Computed values

At the r²SCAN level, Re on Sc's site in ScAl7N8 in Cm (an ordered alloy) (remark: this charge state isn't settled) shows a Bader charge of the Re atom in charge state -1 of 0.88 e.